DFT results

Crystal	Case	Theory	Remark	Core-level Mo 3d5/2 binding energy (from the Fermi level, calibrated to one measured line) [eV]	Core-level Mo 3d5/2 binding-energy shift (relative to the substrate's own line) [eV]
Mo(110) with half a monolayer of O adsorbed at three-fold hollows in a (2×1) pattern	surface Mo atom (bonded to O and 10 Mo, and to O of the adsorbate; 1.1 Å below the adsorbate-free surface's top heavy atom; one of 4 alike) beside reacted H2O2 (split into 2 × OH (on Mo)), θ = 0.89 nm⁻²	PBEsol ΔSCF on r2SCAN+rVV10 geometries	other products may be lower	228.08	0.19